Simulation summary

Compound & System & Method & Remark & Result \\
\hline
Ca and Ge co-doped wurtzite GaN (12.5% and 12.5% of cation sites, respectively) & zero external stress, random alloy modelled by one Ga$_{36}$Ca$_{6}$Ge$_{6}$N$_{48}$ SQS & DFT (PBEsol) & not checked against measurements & lattice constant a 3.251 angstrom; c-axis length 5.250 angstrom \\
wurtzite-structure BeO with 16.7% of its cation sites occupied by Zn & zero stress, one Be$_{40}$Zn$_{8}$O$_{48}$ SQS supercell, coherent switching path through the planar layered-hexagonal structure & DFT (PBEsol) & not checked against measurements & ferroelectric switching energy barrier 266.7 meV per formula unit; energy of the polarization-reversed state with respect to the starting state, for a fixed dopant arrangement 0.3 meV per formula unit \\
beta-Si$_{3}$N$_{4}$ & $\mathrm{Mg_{Si}}$-$\mathrm{Si_{N}}$, charge 0, spin 1/2, on the N site with 3 Si at a mean 1.73 Å, about Cs symmetry, nucleus: Mg with 3 N at 2.12 to 2.18 Å and 1 Si at 2.45 Å, part of the defect, 2.53 Å from the atom with the most spin & hybrid DFT (HSE06) & the isotropic part lacks core polarization & principal value of A(²⁵Mg) with the lowest magnitude -2.71 MHz; ²⁵Mg principal hyperfine coupling constant of intermediate magnitude 7.14 MHz; ²⁵Mg principal hyperfine coupling constant of largest magnitude 7.90 MHz \\
SiO$_{2}$ on Si$_{0.75}$Ge$_{0.25}$(110) biaxially strained to the Si lattice constant & Si atom (bonded to 4 O at 1.59 to 1.63 Å; 3.4 Å from the defect's centre; 2.5 Å into the amorphous SiO2 from the interface) at interstitial H (charge -1; 0.1 Å into the Si0.75Ge0.25 from the interface) in a stack & PBEsol ΔSCF on HSE06 geometries & atoms' shifts narrowly missed their lab check; one small model of the interface; the frozen core made Si's shifts 12% too large in test molecules; includes this model's interface dipole & shift in the silicon 2p core-electron binding energy from its mean inside the pristine Si$_{0.75}$Ge$_{0.25}$ 2.51 eV; initial-state (IS) core-level shift ΔE$_{IS}$ of Si 2p, with the mean binding energy inside the defect-free Si$_{0.75}$Ge$_{0.25}$ taken as zero 0.54 eV; final-state shift ΔE$_{fin}$(Si 2p) relative to the defect-free Si$_{0.75}$Ge$_{0.25}$ interior mean 1.97 eV \\